Computed values

Calculations on gaseous RuOCl2 (name: dichlorooxoruthenium) with binary-encounter-Bethe (BEB) theory on Hartree-Fock orbitals with an ωB97M-V threshold (remark: not checked against measurements; Hartree-Fock's electronic state may differ from DFT's; a ground state's spin is unsure) yield a total electron impact ionisation cross-section at 100 eV of 11.0 Å², a total electron impact ionisation cross-section at 200 eV of 8.98 Å², a total electron impact ionisation cross-section at 500 eV of 5.42 Å² and a total electron impact ionisation cross-section at 1000 eV of 3.32 Å².